First-principles data

MgPtZn in Imma was studied in r2SCAN, where its resistivity–mean free path product along the worst axis equals 26.9 ×10⁻¹⁶ Ω m².